Task: estimate the r2SCAN meta-GGA result for La2Ni12P5 (space group P21/m).
Answer: enthalpy of formation -0.71 eV/atom

Task: estimate the r2SCAN meta-GGA result for Rh2VSn (space group I4/mmm).
Answer: reflectance (λ = 450 nm) 52 %, reflectance (λ = 550 nm) 47 %, reflectance (λ = 633 nm) 50 % and reflectance (λ = 650 nm) 51 %

Q: What does r2SCAN meta-GGA give for YZn4Ga2 (space group Cmmm, orthorhombic)?
A: The Y 4d partial density of states at the Fermi level per eV per Y atom is 0.59, the Zn 3d partial density of states at the Fermi level per eV per Zn atom is 0.010, the Ga 4s partial density of states at the Fermi level per eV per Ga atom is 0.065 and the Ga 4p partial density of states at the Fermi level per eV per Ga atom is 0.29.

Q: What does r2SCAN meta-GGA give for ordered K0.25Na0.5Li0.25H (space group Cmcm, orthorhombic)?
A: The conduction-band effective mass is 0.62 m_0.

Task: estimate the r2SCAN meta-GGA result for La2Pd3GaAs4 (space group P-4m2, tetragonal).
Answer: Pd–As nearest-neighbor distance 2.48 Å, Ga–As nearest-neighbor distance 2.61 Å and La–As nearest-neighbor distance 3.28 Å

Q: What does r2SCAN meta-GGA give for Ti3Bi (space group Pm-3n, cubic)?
A: The volume per atom is 18.7 Å3/atom.

Q: What does HSE06 hybrid DFT give for LaAc(AsO4)2 (space group I-4m2)?
A: The calculated minimum direct band gap is 6.00 eV, the calculated band gap with SOC is 5.88 eV and the calculated lowest direct bandgap including spin-orbit interaction is 5.97 eV.

Q: What does r2SCAN meta-GGA give for Ca3Sc2TaN6 (space group C2/m)?
A: The mean Bader effective charge QB of Ca is 1.42 e, the mean Bader effective charge QB of Sc is 1.90 e, the mean Bader effective charge QB of Ta is 2.55 e and the mean Bader effective charge QB of N is -1.77 e.